r²SCAN ΔSCF on r²SCAN+rVV10 geometries run on clean amorphous InGaZnO4, surface Zn atom (bonded to 3 O, and to O of the adsorbate; 1.7 Å below the adsorbate-free surface's top heavy atom) beside intact adsorbed RuO4, coverage 0.86 per nm² (remark: its lab check passed, but had no case like this; one small patch, and a learned potential made the glass; its calibration, in a metal, may not carry over) finished: Zn 2p3/2 BE (vs. E_vac of the adsorbate-free surface, one-point calibration to experiment) = 1027.74 eV